According to HSE06 hybrid DFT, BiPd2F8 (space group #12) has a maximum absolute local magnetic moment on Pd (atomic-sphere integration) of 0.31 μ_B.

At the HSE06 hybrid DFT level, C10H11Cl4CuN3 (space group #2) shows a maximum absolute local magnetic moment on Cu (atomic-sphere integration) of 0.65 μ_B.